DFT results

## SrNa$_2$SiS$_3$Se in No. 8
HSE06 hybrid DFT results
lowest zone-centre optic mode frequency (negative when imaginary): 70.82 cm-1

## Zr3S2Se4 in P-3m1
PBE0 results
calculated band gap: 1.68 eV

## Ti$_3$TaAl$_4$ in No. 12
PET-OMAD-S (machine-learned potential) results
average volume per atom: 15.9 Å³ per atom

## MgCd$_4$S$_2$Se$_3$ in No. 160
r2SCAN meta-GGA results
calculated density: 4.785 g/cc
avg. NN distance r$_{NN}$: 2.579 Å
cell parameter a: 4.232 Å
lattice parameter c: 52.02 Å
mean bond length between the Cd site and its 4 nearest neighbours: 2.610 Å

## NaInO2 in R3m
r2SCAN meta-GGA results
cell parameter a: 3.219 Å
lattice parameter c: 16.98 Å
calculated density: 5.554 g/cc
avg. NN distance r$_{NN}$: 2.260 Å

## Ag$_3$Au$_3$O$_4$ in No. 166
DFT-LDA results
average volume per atom: 15.4 Å³ per atom

## Rb2SeCl4IBr in I4mm, -1.2% biaxial strain in the (110) plane
PBEsol+D3(BJ) results
energy relative to the unstrained structure: 1.394 meV atom⁻¹
average in-plane stress (tensile positive): -0.466 GPa

## ZnZr in No. 164
DFT (PBEsol) results
DOS near E$_F$ (about ±0.2 eV): 0.833 states/eV per atom
Fermi velocity averaged over the Fermi surface: 3.294 10⁵ m/s
intraband plasma frequency ω$_p$ (isotropic average): 4.383 eV
basal-plane Drude plasma energy ħω_p: 4.669 eV
ω$_p$ ∥ c: 3.746 eV
direction-averaged ρλ: 11.43 10⁻¹⁶ Ω m²

## Cs$_4$TlF$_5$ in No. 79
PET-MAD-S 1.6 (machine-learned potential) results
Voigt–Reuss–Hill shear modulus: 9.92 GPa
E$_{Hill}$: 26.04 GPa
C$_{11}$: 42.71 GPa
C$_{12}$: 14.18 GPa
C$_{13}$: 12.24 GPa
C$_{33}$: 45.89 GPa

## ScAgO$_2$ in No. 194
DFT (PBEsol) results
average volume per atom: 13.5 Å³ per atom

## ZnTiIrGa in F-43m
SevenNet-l3i5 (machine-learned potential) results
lowest zone-centre optic mode frequency (negative when imaginary): 105.5 cm-1

## La$_4$Ti$_2$MgZnN$_2$ in No. 139
MACE-MPA-0 (machine-learned potential) results
remark: without LO-TO splitting
highest phonon wavenumber at q = 0 (without LO–TO splitting): 632 cm-1

## GaAlB$_2$N$_4$ in No. 8
LAK results
electron effective mass m*: 0.72 mₑ

## diplatinum silicide (Pt$_2$Si) in No. 129
DFT (PBEsol) results
intraband plasma frequency ω$_p$ (isotropic average): 2.936 eV
basal-plane Drude plasma energy ħω_p: 3.006 eV
ω$_p$ ∥ c: 2.792 eV
direction-averaged ρλ: 31.63 10⁻¹⁶ Ω m²
basal-plane ρλ: 28.53 10⁻¹⁶ Ω m²
(ρλ)_c: 40.38 10⁻¹⁶ Ω m²

## Hf$_3$FeCo$_2$Pt$_6$ in No. 12
r²SCAN+rVV10 results
remark: doubtful: it includes the strain energy of another functional's geometry
enthalpy of formation: -0.83 eV atom⁻¹

## kesterite-type CZTSe, -1% uniaxial strain along [001]
r2SCAN meta-GGA results
energy relative to the unstrained structure: 0.325 meV atom⁻¹
applied uniaxial stress (σ > 0 for tension): -0.449 GPa